Simulation summary

The band of the Si-H stretch of SiH2 bonded to two Si (2 modes per cell) at the reacting site after the step Si2H6(g) → Si2H5* + H* (at the two atoms of one dimer (bare Si and bare Si)) on clean Si(001)-2×1 (2.4 nm² cell) was studied in r2SCAN+rVV10 (remark: not checked against measurements; this method's intensities are noisy on Si and Ge, and weak ones by twofold or more; the product may have lower forms), where its infrared intensity (per cell, field normal to the surface) equals 9.2 km/mol.